DFT results

## monoclinic ordered Ge0.5Si0.5O2 (P2_1/c), uniaxially strained by +1% along [100], zero transverse strain
DFT (PBE) results
mean nearest-neighbor separation: 1.798 angstrom
smallest first-neighbour distance of oxygen: 1.775 angstrom
longest O–X distance (X = first-shell neighbor): 1.923 angstrom